Simulation summary

We ran r²SCAN ΔSCF on HSE06 geometries on an N atom (bonded to 1 H at 1.02 Å and 2 Si at 1.77 to 1.79 Å; bonded to the added H; 0.4 Å into the Si from the interface) at interstitial H (charge +1; 0.4 Å into the amorphous Si3N4 from the interface) in a stack of Si₃N₄ film on the Si(001) substrate (remark: atoms' shifts narrowly missed their lab check; one small model of the interface; a bond of the stack has broken) and found that its core-level N 1s binding-energy shift (relative to the same atom without the defect) is 0.68 eV.
When the gas-phase dissociative electron attachment e⁻ + MnCp(CO)(CNMe) → MnCp(CO)⁻ + CNMe (CNMe: methyl isocyanide) is calculated with ωB97M-V//ωB97X-D3(BJ) (remark: not checked against measurements; a ground state's spin is unsure; spin-contaminated), the thermochemical threshold energy at 0 K is 0.54 eV.
When interstitial Ag in amorphous SiOCN containing 11% H (charge state 0, averaged over the lowest-energy site in each cell) is calculated with r²SCAN (remark: the glass is a bond-switching model), the Bader charge of Ag is 0.08 e and the net spin moment is 1 μB.
When the etch step (*N)2SiF2 + HF(g) + H2O(g) → (*N)SiF3 + *NH + H2O(g) (HF breaking the Si-N back bond, with H2O as the proton's relay; once the site has reacted with 1 HF) on β-Si3N4(10-10) with 4.5 NH2 and 4.5 NH per nm² (1.32 nm² cell) is calculated with HSE06-D3(BJ)//r²SCAN+rVV10 with a ωB97M-V cluster correction (remark: not checked against measurements), the co-adsorption energy of both molecules before reaction (negative if bound) is -1.34 eV, the reaction energy (from the separated reactants to the separated products) is -1.07 eV, the reaction energy (from the separated reactants to the adsorbed products, before desorption) is -1.64 eV and the desorption energy of the gaseous product is 0.57 eV.
We ran PBEsol on HSE06 geometries on Ti on Hf's site next to interstitial H in HfZrO4 (Pc) (polar orthorhombic phase, Hf and Zr in alternate (001) planes, charge -3, spin 1, about C1 symmetry, nucleus: Ti with 7 O at 2.18 to 2.42 Å, part of the defect and with the most spin) (remark: not checked against measurements) and found that its quadrupole coupling eQVzz/h of ⁴⁷Ti is -23.9 MHz.
When Al(CH3)2ClI adsorbed on Al/Cu-terminated θ-CuAl2(101) is calculated with RPBE//rev-vdW-DF2 (remark: the same calculation in rev-vdW-DF2 missed its lab check), the formation energy (against Al(s), CH4(g), HCl(g), HI(g) and H2(g)) is -1.19 eV.
When the band of the O-H stretch of weakly hydrogen-bonded OH bonded to Si (one mode per cell) at the reacting site after the step O-HfCl3* + glycol → O-HfCl2(OCH2CH2OH)* + HCl (earlier: HfCl4 binds at O-H and loses Cl as HCl) on α-cristobalite SiO2(101) with 4.9 single silanols per nm² (1.6 nm² cell) is calculated with PBEsol (remark: another conformer than in r2SCAN+rVV10; the product may have lower forms), the mean length of the stretching bonds is 0.979 Å.
When an ordered monolayer of the phosphonic acid C12H11O3P (R-PO(OH)2 → RPO3H* + ½ H2, R = biphenyl-4-yl) on unmodified silver (111) (areal density 4.63 nm⁻², 2-molecule supercell) is calculated with BEEF-vdW on rev-vdW-DF2 geometries (remark: not checked against measurements), the reaction energy per molecule (from the uncoated surface and the gas, negative if favourable) is -1.13 eV and the work function of the uncoated surface is 4.65 eV.
We ran LAK on r²SCAN geometries on a Zn atom (bonded to 4 O; 2.47 Å from the defect) at an O vacancy (charge +2; the missing O was bonded to 1 In and 3 Zn; nearest metals Zn at 2.0 Å, Zn at 2.5 Å, In at 2.5 Å, Zn at 2.9 Å and Zn at 3.2 Å) in low-density a-InGaZnO₄ (ρ = 4.75 g/cm³) (remark: such values missed their lab check; a learned potential made the glass) and found that its quadrupole coupling C_Q of ⁶⁷Zn is -40.5 MHz.
We ran ωB97M-V/C-PCM//B3LYP-D4 on the aqueous cleavage of the In-N bond of In(NH2)2(NH3)-NHIn(NH2)2(NH3) (a cluster model of InN) by HF with H3O⁺ (3 further explicit waters, etchant at 1 mol/L, its parts already together, a path on which the metal first binds the new group) (remark: this method missed its lab check; the metal has fewer neighbors than in many solids, so may react far more easily than its film; the metal may hold too few waters; ωB97M-V's barriers on metals are below measured ones; forms with a further bridge, which can be much lower, were left out) and found that its Gibbs energy barrier at 25 °C (largest rise from the reactants or any minimum reached first) is 83.1 kJ/mol and its log10 of the Eyring rate per bond in s⁻¹ (25 °C, 1 mol/L of preassociated etchant) is -1.8.
When silver interstitial at the 90° Shockley partial in Si (elemental silicon) (Fd3̄m) (Burgers vector 1/6⟨112⟩, line along ⟨110⟩, glide plane (111), core structure: glide set, with the single-period reconstruction, one defect per 15.4 Å of line) is calculated with r²SCAN, the distance from Ag to its nearest atom (at the core, charge +1) is 2.54 Å, the Löwdin charge of Ag (at the core, charge +1) is 0.80 e, the distance of its best site from the core's centre (charge +1) is 3.2 Å and the excess Voronoi volume of its best site in the clean core (charge +1) is 1.2 %.
When the band of the antisymmetric Ru-C stretch of CH bonded to two C and Ru (the lower in wavenumber of 2 such; 3 modes per cell) at the reacting site after the step RuCp2 → C10H9Ru* + H* (RuCp2 dissociates at a C-H bond of a ring) on (2×2)-O/Ru(0001), 0.25 ML in hcp hollow sites (supercell cross-section 1.0 nm²) is calculated with r²SCAN+rVV10 (remark: such values missed their lab check in r2SCAN+rVV10; the product may have lower forms), the harmonic wavenumber (intensity-weighted mean) is 406 cm-1 and the harmonic wavenumber with D in place of H is 380 cm-1.
When the aqueous cleavage of the Si-N bond of SiH(OH)2-NHSiH3 (a cluster model of silicon nitride) by H2PO4⁻ (3 further explicit waters, etchant at 1 mol/L, associative path) is calculated with ωB97M-V/SMD//B3LYP-D4 (remark: this method missed its lab check), the electronic energy of the reactant complex relative to the separated reactants is -55.7 kJ/mol, the electronic energy of the first transition state relative to the separated reactants (Si-O forms) is -14.5 kJ/mol, the electronic energy of the intermediate relative to the separated reactants (adduct) is -70.4 kJ/mol and the electronic energy of the product complex relative to the separated reactants is -82.4 kJ/mol.
When the decomposition of surface-bound CH₂CHCH to surface-bound C₂H₂ and CH₂ on aluminum-terminated Ni₂Al₃(101̄1) is calculated with rev-vdW-DF2 (remark: not checked against measurements), the reaction energy (each species adsorbed separately) is -0.35 eV.
We ran RPBE on Ta diffusion along the Σ3 (111)[1-10] symmetric tilt grain boundary in fcc Rh (remark: the same calculation in r2SCAN missed its lab check) and found that its energy of the substitutional Ta above the most stable state of Ta there is 0.00 eV and its energy of the pair of substitutional Ta and a vacancy on Rh sites above the most stable state of Ta there is 1.35 eV.
We ran r²SCAN+rVV10//rev-vdW-DF2 on CH₂C(CH₂)NH* → CH₂C(CH₂)N* + H* on the Ni/Si-terminated NiSi(010) surface (lattice parameters b < a < c) (remark: not checked against measurements) and found that its reaction energy (each species adsorbed separately) is 0.07 eV.
We ran LAK on r²SCAN geometries on a Zn atom (bonded to 4 O; 3.22 Å from the defect) at an O vacancy holding one H (charge -1; as H on metal; the missing O was bonded to 1 In, 1 Ga and 1 Zn; nearest metals Zn at 1.7 Å, Ga at 1.7 Å, In at 2.3 Å, In at 2.8 Å and Zn at 3.2 Å) in In-Ga-Zn oxide (amorphous, 2:1:3 metal atomic ratio) (remark: such values missed their lab check; a learned potential made the glass; it may ionize in a larger cell; metals trap two of the electrons, and in HSE06 such forms are almost never as stable as charge +1) and found that its quadrupole coupling C_Q of ⁶⁷Zn is -10.0 MHz.
When a boron substitutional on tantalum (BTa) in ferroelectric strontium bismuth tantalum oxide (using elemental reference phases for the atomic chemical potentials) is calculated with r²SCAN with HSE06 band edges (remark: not checked against measurements), the formation energy with Fermi level in mid gap is 5.95 eV and the most stable charge with Fermi level in mid gap is -2 e.
We ran HISS on a Si vacancy–H complex near the Si₄O₅N₂/Si(001) interface (located in Si, interface 1 at a distance of 3.4 Å) (remark: one site in one model; a nearby site is lower; a lower state of another sort isn't counted; not checked against measurements) and found that its binding energy (positive if bound) relative to a free H atom (charge +1 before and after) is 3.38 eV, its binding energy (positive if bound) relative to a free H atom (charge -1 before and after) is 3.36 eV, its binding energy (positive if bound) relative to a free H atom (charge -2 before and after) is 3.26 eV, its binding energy (positive if bound) relative to a free H atom (Fermi level at the VBM of Si) is 3.38 eV and its binding energy (positive if bound) relative to a free H atom (Fermi level at the CBM of Si) is 3.36 eV.
We ran r²SCAN+rVV10 + transition-state theory with a kT/h prefactor on a regular Si-O bond near the interface of HfO2/nitrided SiO2 on Si(001) (1.4 Å into the amorphous SiO2 from interface 2, the first interface of SiO2 with HfO2, total charge 0, reaction: Si-O + H2O → Si-OH + H-O) (remark: one path at one site in one model; the reactants have a lower arrangement; not checked against measurements) and found that its log10 of the zero-point-corrected forward rate per second (at 125 °C) is -0.3 and its log10 of the zero-point-corrected forward rate per second (at 400 °C) is 5.3.
We ran r²SCAN on MoSi₂ (moly disilicide) (P6₂22) (C40 structure, (112̄1)[11̄00] shear, all other stress components relaxed) (remark: treated as a metal, though r2SCAN gives it a small gap) and found that its distance between the Mo-Si neighbours that the load stretches most (at 17.5% shear strain) is 2.976 Å, its distance between the Mo-Si neighbours that the load stretches most (at 21% shear strain) is 3.104 Å, its distance between the Mo-Si neighbours that the load stretches most (at 22.8% shear strain) is 3.180 Å and its distance between the Mo-Si neighbours that the load stretches most (at 24.5% shear strain) is 3.268 Å.
We ran r²SCAN+rVV10 on the reaction AsH3(g) → AsH2* + H* (dissociative adsorption; AsH2 goes to the Ga atom and H to the N atom) at two bonded surface atoms (bare Ga and bare N) on bare (112̄0) face of GaN (slab area 1.14 nm² per cell) and found that its As-Ga distance at the transition state (a bond that the reaction forms) is 2.80 Å, its H-N distance at the transition state (a bond that the reaction forms) is 1.43 Å, its As-H distance at the transition state (a bond that the reaction breaks) is 1.81 Å and its lower bound on the transition state's imaginary frequency is 1229 cm-1.
When the transition state of the gas-phase protolysis Rh(EtCp)(chd) + HBr → Rh(chd)Br + EtCpH (singlet path; EtCpH: 1-ethylcyclopentadiene, chd: 1,3-cyclohexadiene) is calculated with ωB97X-D3(BJ), the Rh-C distance (breaking bond) is 2.21 Å, the Rh-C Mayer bond order (breaking bond) is 1.63, the H-Br distance (breaking bond) is 1.99 Å, the H-Br Mayer bond order (breaking bond) is 0.37, the Rh-Br distance (forming bond) is 3.69 Å and the Rh-Br Mayer bond order (forming bond) is 0.08.
When a silicon–hydrogen defect pair (Si_In–Hᵢ) in CuAu-I ordered In₀.₅Ga₀.₅As (In and Ga in alternate (001) planes (the real alloy is mostly random), charge 0, Cs symmetry, local vibrational mode: the highest of 5, mainly a stretch of Si-H) is calculated with r²SCAN (remark: the neighbours' giving way would lower it by roughly 1%), the anharmonic fundamental wavenumber (along this mode alone) is 1848 cm-1, the anharmonic first-overtone wavenumber is 3611 cm-1, the anharmonic fundamental wavenumber (with D in place of H) is 1343 cm-1, the anharmonic H/D wavenumber ratio is 1.376 and the anharmonic change of the wavenumber (from the harmonic one) is -4.4 %.